Calculated properties

DD-PBE0 on HSE06 geometries gives the point defect Ge_Al in α-Al2O3 (charge -2, spin 1/2, about C3 symmetry, nucleus: Al with 6 O at 1.87 to 2.06 Å, 2.94 Å from the atom with the most spin) (remark: this charge is never the stable one; the isotropic part lacks core polarization) a ²⁷Al Fermi contact coupling A_iso of 34.6 MHz and a ²⁷Al anisotropic hyperfine constant b (A∥ = a + 2b) of 5.21 MHz. r2SCAN on HSE06 geometries gives the point defect P_Al in AlN (charge -1, spin 1/2, about Cs symmetry, nucleus: Al with 4 N at 1.87 to 1.90 Å, 5.81 Å from the atom with the most spin, mean of 2 alike) (remark: this charge is never the stable one; rough, as it's sensitive to the k-mesh; the isotropic part lacks core polarization) a ²⁷Al Fermi contact coupling A_iso of 7.33 MHz and a ²⁷Al anisotropic hyperfine constant b (A∥ = a + 2b) of 0.25 MHz. r2SCAN on HSE06 geometries gives the point defect Al_Hf in ZrHfO4 (Pc) (polar orthorhombic phase, Hf and Zr in alternate (001) planes, charge +1, spin 1, about C1 symmetry, nucleus: Al with 5 O at 1.84 to 1.94 Å, part of the defect, 1.94 Å from the atom with the most spin) (remark: a lower, rearranged state exists; the isotropic part lacks core polarization) a ²⁷Al Fermi contact coupling A_iso of -15.0 MHz and a ²⁷Al anisotropic hyperfine constant b (A∥ = a + 2b) of -0.31 MHz.